formula, symmetry, system, functional, remark, surface energy γ [J m⁻²], measured
calcia (CaO), "P63/mmc, #194", "(10-10)-oriented surface, slab thickness = 10.3 Å", r2SCAN, -, 0.8, "CaO (Fm-3m): mean surface energy = 1.37 J/m² (296 K, surface enthalpy from heat of dissolution of powder, heat of solution calorimetry)"
HgZn4S3Se2, "Imm2, #44", "(0 1 0)-oriented surface, slab thickness = 7.9 Å", PET-OMat-S+D3(BJ) (machine-learned potential), -, 0.5, -
Mg2RhAu, "P4/mmm, #123", "(1 1 0)-oriented surface, slab thickness = 9.1 Å", r2SCAN+D3(BJ)-ATM, -, 1.5, -
double perovskite Ca2AlNbO6, -, "(0 1 0)-oriented surface, slab thickness = 8.1 Å", r2SCAN+D3(BJ), -, 1.8, -
AgBS2, "P21, #4", "(0 0 1)-oriented surface, slab thickness = 14.2 Å", LDA, doubtful: it includes the strain energy of another functional's geometry, 0.5, -
BaSrAgBi, "F-43m, #216", "(1 1 0)-oriented surface, slab thickness = 11.5 Å", r2SCAN, -, 0.5, -
Mg2NiAg, "P4/mmm, #123", "(1 1 0)-oriented surface, slab thickness = 10.8 Å", PET-OMat-S (machine-learned potential), -, 1.0, -
Mg2Cd3Te5, "Imm2, #44", "(1 0 0)-oriented surface, slab thickness = 4.6 Å", PBEsol, -, 0.3, -